Calculated properties

## a 4-atom Ir cluster on a free monolayer of MoS2, with one top S in 16 missing, unreacted with the surface
HSE06+D3(BJ)//r2SCAN+rVV10 results
remark: the same calculation in r2SCAN+rVV10 missed its lab check; the program warned about an electronic state
energy of the heaped or upright form less the flat-lying form: -1.31 eV

## Si(100)-(2×1), with one H on each dimer atom, inhibitor layer of acetylacetone (enol) (bound by Hacac + H* → C5H7O2* + H2), 1.18 nm² cell, 0.8 molecules per nm²
r2SCAN+rVV10 results
remark: this layer may not form
θ_vdW: 0.26
diameter of the largest opening between the molecules: 7.5 Å
average adsorbate height above the surface (to the top atom of each molecule): 4.8 Å

## gaseous GaHI2⁺, doublet, cation of: hydridodiiodogallium
ωB97X-D3(BJ) results
harmonic wave number ν̃ of vibration 1 of 6 in order of increasing energy: 105 cm⁻¹
harmonic wave number ν̃ of vibration 2 of 6 in order of increasing energy: 204 cm⁻¹
harmonic wave number ν̃ of vibration 3 of 6 in order of increasing energy: 278 cm⁻¹
harmonic wave number ν̃ of vibration 4 of 6 in order of increasing energy: 431 cm⁻¹
harmonic wave number ν̃ of vibration 5 of 6 in order of increasing energy: 475 cm⁻¹
harmonic wave number ν̃ of vibration 6 of 6 in order of increasing energy: 2158 cm⁻¹

## bare AlN(10-10), intact adsorbed aniline, coverage 1.08 per nm²
r2SCAN on r2SCAN+rVV10 geometries results
adsorbate-induced VL shift vs. the surface before adsorption: -1.19 eV

## Si–Si bond rupture in aqueous medium with OH⁻ as the etching species (silicon represented by the cluster SiH(OH)₂–SiH₃), 3 additional explicit water molecules, 1 M etchant, associative mechanism
DLPNO-CCSD(T)/CBS//B3LYP-D4 plus ωB97M-V/SMD solvation results
remark: this method missed its lab check
Gibbs free energy of the reactant complex relative to the separated reactants at 25 °C: -9.0 kJ mol⁻¹
relative Gibbs energy of TS1 (Si-O bond forming and H transfer, 25 °C, separated reactants taken as zero): 34.2 kJ mol⁻¹
Gibbs free energy of the first intermediate (adduct) relative to the separated reactants at 25 °C: 5.7 kJ mol⁻¹
ΔG‡ of TS2 (Si–Si scission, 25 °C) measured from the separated reactants: 15.9 kJ mol⁻¹
free energy of intermediate 2, with the bond cleaved and a new group on the centre, relative to the isolated reactants at 25 °C: -21.5 kJ mol⁻¹
Gibbs free energy of TS3 (H transfer) relative to the separated reactants at 25 °C: -13.8 kJ mol⁻¹

## β-Si3N4 (P63/m), Hf on Si's site
DFT-HSE06 results
ZPL energy for hole capture by the -1 charge state: 4.73 eV
structural relaxation energy after a defect of charge -1 captures a hole: 1.05 eV
average phonon energy for hole capture in charge state -1: 89 meV
HR factor S, lower limit (h⁺ capture, charge state -1): 11.8
classical activation barrier to radiationless hole capture at a centre of charge -1: 3.24 eV
luminescence band maximum for radiative capture of a hole by the defect with charge -1: 3.68 eV

## bixbyite In2O3 (Ia-3), Mo on In's site, in its lowest form at each charge
DFT-HSE06 results
remark: not checked against measurements
(+2/+1) charge transition level above the VBM: 2.29 eV
pressure derivative of the (+2/+1) level position above the valence-band maximum: -11 meV/GPa
rate of change with pressure of EC − ET for the (+2/+1) level: 48 meV/GPa

## amorphous 1:1:4 indium-gallium-zinc oxide, O atom (neighbours Ga at 1.86 Å (which has 4 O), Zn at 1.90 Å (4 O), Zn at 1.96 Å (4 O), Zn at 2.09 Å (5 O)), quenched sample no. 1, free of defects, convolved with a 1 eV broadening function, energies calibrated on the observed peak of ZnO
LAK with a full core hole on r2SCAN geometries results
remark: not checked against measurements; a learned potential made the glass
X-ray absorption cross-section σ at O K-edge peak 1 of 2: 1.19 Mb
maximum cross-section σ_max of O K-edge absorption peak 2 of 2: 1.13 Mb

## non-crystalline ZrO₂, one Ar atom, bottleneck of one cell, ring = 5 Zr + 5 O, d(bottleneck center–nearest atom) = 1.75 Å in the unperturbed host, guest–host d_min = 2.45 Å for Ar···O
rev-vdW-DF2 on r2SCAN+rVV10 geometries results
remark: not checked against measurements; a learned potential made the glass; bonds of the glass change; a lower path may be missing
activation energy for permeation, from the gas phase to the top of the easiest path through the glass: 5.22 eV
energy barrier for diffusion along the easiest path through the glass (highest point minus lowest-energy site): 3.78 eV

## penetration of atomic carbon into the silicon-terminated (10-12) surface of NbSi₂, 1.0 × 10¹⁴ C atoms/cm², from the preferred adsorption site to the preferred site up to 2.15 Å below the surface
RPBE + harmonic transition-state theory on rescaled rev-vdW-DF2 geometries and vibrations results
remark: not checked against measurements
decadic logarithm of the 200 °C rate coefficient in s⁻¹: 0.9
decadic logarithm of the 300 °C rate coefficient in s⁻¹: 3.0
decadic logarithm of the 400 °C rate coefficient in s⁻¹: 4.5

## the gas-phase insertion Ta(CH3)3Cl2 + SiH2 → Ta(SiH2Cl)(CH3)3Cl
CCSD(T)//ωB97X-D3(BJ) results
remark: the same calculation in ωB97M-V missed its lab check on transition metals' reaction enthalpies; the bond is only partly broken in the product
molar reaction enthalpy ΔrH at T = 298 K: -147.2 kJ mol⁻¹

## pristine α-MoO₃(010), ligand transfer O* + SiF4 → O-SiF3* + F*, which hands F to a top Mo atom (originally bonded to 6 O), lateral cell area of 1.29 nm²
ωB97M-V//r2SCAN+rVV10 results
remark: not checked against measurements; a lower path may exist; the slab may be too thin
barrier height measured from the adsorbed state: 1.39 eV
energy of the TS referenced to the separated reactants: 1.10 eV
transition-state energy relative to the final state, ETS − EFS: 0.39 eV
overall barrier (largest rise from any state to a later one): 1.39 eV

## gaseous SbOF2, name: difluorooxoantimony
ωB97X-D3(BJ) results
energy of zero-point vibrations: 0.156 eV

## Rh(acac)3 adsorbed on B-precovered Rh(111) (23.5 B/nm²), 1.57 nm² cell, acac: acetylacetonate
rev-vdW-DF2 results
remark: this method missed its lab check on clean surfaces; the surface itself rearranges; the layer has a lower arrangement that the search missed; the search may have missed a lower arrangement of the layer
binding energy to the surface (negative if bound): -1.58 eV
shift in adsorption energy vs. the clean surface (positive if weaker): 0.86 eV

## gaseous [WBr5]2
r2SCAN-D4//PBE0-D3(BJ) results
remark: a ground state's spin is unsure
EBS(MS = 0) − E(S = 1): 1.3 kJ mol⁻¹

## hydrogenated amorphous silicon carbide (SiC:H) with 42% H (modelled as Si40C44H60), reaction Si-Si + H2O → Si-OH + H-Si of one molecule with one Si-Si bond, at one 2.4 Å bond picked as typical, with the attacked Si bonded to 1 H, 1 C and 2 Si, and the leaving Si to 3 C and 1 Si at angles of 89°, 111° and 119° to the bond
PBE0-D3(BJ) on r2SCAN+rVV10 geometries results
remark: the same calculation in r2SCAN+rVV10 missed its lab check on reaction energies; the glass is a bond-switching model
product-state energy with the free molecule plus empty glass as the zero of energy (negative = more stable): 0.19 eV

## the gas-phase dissociation SiHClI2⁻ → SiHI2 + Cl⁻
ωB97M-V//ωB97X-D3(BJ) results
remark: not checked against measurements
E_diss at 0 K: 2.23 eV

## hydroxylated (111)-oriented MgO slab with 13.1 bridged OH groups per nm², surface O atom (bonded to H and 3 Mg, and to O of the adsorbate; donating 2 H bonds to O; 0.2 Å above the adsorbate-free surface's top heavy atom) beside adsorbed atomic O, at a coverage of 1.09/nm²
r2SCAN ΔSCF on r2SCAN+rVV10 geometries results
remark: at best metastable, as a reacted form is lower
initial-state term of ΔEB(O 1s) relative to the substrate line: 3.89 eV

## the aqueous oxidation of the Ge-Si bond of Ge(SiH3)F2-SiH3 (a cluster model of SiGe) by peracetic acid, 3 further explicit waters, etchant at 1 mol/L, multistep oxidation
ωB97M-V/C-PCM//B3LYP-D4 results
remark: this method missed its lab check; no saddle was found, so a constrained structure stands in for it
G_rel(TS2) at 25 °C (Ge–Si bond rupture, isolated reactants = 0): 74.1 kJ mol⁻¹

## SnNb3S6 (P6322), r2SCAN structure
DFT-PBEsol results
average carrier speed at the Fermi level: 3.71 ×10⁵ m/s

## tetragonal P42/nmc ZrO₂ with Ba substituting 6.25% of the cation sites and charge-compensating vacancies on 3.12% of the O sites, in-plane cell vectors of the polar phase's (001) plane scaled by 0% biaxial strain, own orientation of lowest energy, one special quasi-random Zr₃₀Ba₂O₆₂ cell
DFT-PBEsol results
remark: not checked against measurements; the tetragonal cell is distorted, and is tetragonal only on average
shortest lattice parameter of the pseudocubic cell: 5.049 Å
middle pseudocubic lattice parameter: 5.158 Å
longest pseudocubic lattice constant: 5.299 Å

## WCl₅ on clean α-Al₂O₃(0001), associative (non-dissociative) adsorption at 0.73 nm⁻²
r2SCAN+rVV10 results
remark: at best metastable, as a reacted form is lower in r2SCAN+rVV10; a bond of the surface opens
Bader charge on the adsorbate (net, positive for electron loss): -0.59 e
vacuum level shift ΔE_vac due to adsorption: 0.46 eV
adsorbate magnetic moment, Hirshfeld spin analysis, magnitude: 1.03 μB

## the gas-phase dissociative ionization e⁻ + Y(OH)2 → Y(OH) + OH⁺ + 2 e⁻
PBE0-D3(BJ)//ωB97X-D3(BJ) results
remark: not checked against measurements
0 K thermochemical threshold energy: 17.96 eV

## amorphous SiO2 with 4.1 OH per nm², reaction O-H* + MoO2Cl2 → O-MoO2Cl* + HCl at a full inhibitor layer of CF3COOH (bound by CF3COOH + OH* → C2O2F3* + H2O; 3.4 per nm²), less one molecule per cell,, 1.45 nm² cell
optB88-vdW//r2SCAN+rVV10 results
remark: not checked against measurements; one patch of a glass that a learned potential made; the slab has a lower form
transition-state energy referenced to the reactants at infinite separation: 0.30 eV
barrier height measured from the adsorbed state: 1.09 eV
energy change of reaction from isolated reactants to adsorbed products: -0.28 eV
E(separated products) − E(separated reactants): 0.11 eV